DFT results

Si dangling-bond center (•Si≡N3) with its Si replaced by Al near the interface between SiO₂ and the underlying Si₃N₄, at a depth of 2.0 Å in amorphous Si₃N₄ from interface 1; TASK (remark: one site in one model; one charge is only metastable; the glass itself may hold the carrier; includes a wider rearrangement of the stack; involves a charge at which the stack's own anions bond to each other; the same calculation in HSE06 missed its lab check); thermodynamic transition level ε(+2/+1) relative to the valence band maximum of amorphous Si₃N₄: -0.05 eV; thermodynamic transition level ε(+2/0) relative to the valence band maximum of amorphous Si₃N₄: -0.28 eV
Al_Si defect near the interface of Si₃N₄ with the polar faces of Al₀.₂₅Ga₀.₇₅N, 2.6 Å into amorphous Si₃N₄ from interface 1 (metal-polar Al₀.₂₅Ga₀.₇₅N(0001)/Si₃N₄), site bonded to 4 N; HSE06 (remark: one site in one model; involves a charge at which the stack's own anions bond to each other; the defect moves or rebonds away from this site; not converged with the cell's size; this method missed its lab check); thermodynamic transition level ε(+1/-1) relative to the valence band maximum of amorphous Si₃N₄: 0.52 eV; E_CBM(a-Si₃N₄) − ε(+1/-1): 3.92 eV